DFT results

According to r2SCAN+rVV10, rhombohedral CrTi3Se6S2 (space group R-3m, No. 166) (remark: the magnetic order is undecided) has a max. atomic moment of 2.71 μ_B, a magnetization of 0.00 T, a Fermi-level spin polarization magnitude of 0.00 % and an energy advantage of parallel spin alignment over the best alternative arrangement of -14 meV per magnetic atom.
At the r2SCAN+U level, NiPdF4 (space group I41/a) shows a cell volume per atom of 12.5 Å^3/atom.
At the r2SCAN+U level, cubic Sr2CuTaO6 (space group Fm-3m, No. 225) shows a formation energy from the elements of -2.69 eV per atom.
At the r2SCAN level, Mn2RhSi (space group I-4m2) shows a max. atomic moment of 3.55 μ_B, a magnetization of 0.00 T, a Fermi-level spin polarization magnitude of 0.00 % and an energy advantage of parallel spin alignment over the best alternative arrangement of -248 meV per magnetic atom.
At the r2SCAN level, the (110) surface of Nb6VGe (space group Pm-3) shows a surface energy γ of 2.40 J m-2.
According to r2SCAN, monoclinic InSn3Sb (space group C2/m, No. 12) has a magnetization M of 0.00 μ_B/atom.
At the r2SCAN+DMFT at 600 K with a fixed double counting level, orthorhombic YNiSn3 (space group Pbcm, No. 57) shows a relative DMFT spectral weight of the magnetic ions at the poorer gap edge (taken as 0 for no gap or a gap set by a wide band) of 0.00 %.
According to r2SCAN, cubic MgCoRh2 (space group Fm-3m, No. 225) has a magnetization M of 0.95 μ_B/atom.
According to PBEsol+DMFT at 600 K with a fixed double counting, tetragonal V5Pd2Au4 (space group I4/mmm, No. 139) (double counting: fixed, bands: pbesol, kelvin: 600) has a relative DMFT spectral weight of the magnetic ions at the poorer gap edge (taken as 0 for no gap or a gap set by a wide band) of 0.00 %.
According to HSE06, trigonal Na2Mn3SiO6 (space group P31m, No. 157) has a cell volume per atom of 13.0 Å^3/atom.
According to r2SCAN+U, tetragonal Fe2O(PO4) (space group I41md, No. 109) has a calculated minimum direct energy gap of 0.52 eV.
According to r2SCAN+rVV10, triclinic Bi7CoO6(BO3)4 (space group P1, No. 1) (remark: the magnetic order is undecided) has a magnetization M of 0.00 μ_B/atom.
At the r2SCAN level, the (0 1 0) facet of orthorhombic Cs2MnS2 (space group Ibam, No. 72) shows a surface energy γ of 0.15 J m-2.
At the r2SCAN level, orthorhombic SiB2O5 (space group Pbam, No. 55) shows a theoretical density of 3.55 g/cm³, a signed distance to the hull of all other phases (positive above) of 157 meV atom⁻¹ and an E_coh per atom of 6.44 eV per atom.
According to r2SCAN+rVV10, (BF3)(PF3) (space group P21) has a cell volume per atom of 14.7 Å^3/atom.
According to r2SCAN+rVV10, triclinic K3Mn5Al2TiO16 (space group P-1, No. 2) (remark: the magnetic order is undecided) has a max. atomic moment of 3.12 μ_B, a magnetization of 0.29 T and an energy advantage of parallel spin alignment over the best alternative arrangement of -24 meV per magnetic atom.
At the r2SCAN+rVV10 level, monoclinic Pd2AuGaO5 (space group C2/m, No. 12) shows a formation energy from the elements of -0.90 eV per atom.
According to r2SCAN+rVV10, tetragonal Be4As2S (space group P42/nmc, No. 137) has a shear modulus of elasticity of 67 GPa and a Young's modulus (Y) of 161 GPa.
At the r2SCAN+rVV10 level, monoclinic Bi2TaO5 (space group P2/c, No. 13) shows a cell volume per atom of 15.1 Å^3/atom.
At the r2SCAN+rVV10 level, triclinic GaTe3Cl4 (space group P1, No. 1) shows a magnetization M of 0.00 μ_B/atom.
At the r2SCAN+rVV10 level, tetragonal Ti3Te2 (space group I4/mmm, No. 139) shows a magnetization M of 0.00 μ_B/atom.
At the r2SCAN+U level, monoclinic CuHgO2 (space group C2/m, No. 12) shows a bulk modulus of 63 GPa.
According to r2SCAN+rVV10, orthorhombic Sc3Si4Bi3 (space group Pmmn, No. 59) has a theoretical density of 6.80 g/cm³, a signed distance to the hull of all other phases (positive above) of 140 meV atom⁻¹, an E_coh per atom of 4.35 eV per atom and a density of states at the Fermi energy of 0.52 per eV per atom.
According to r2SCAN+U, monoclinic CuRuO2 (space group P21/m, No. 11) has a magnetization M of 0.00 μ_B/atom.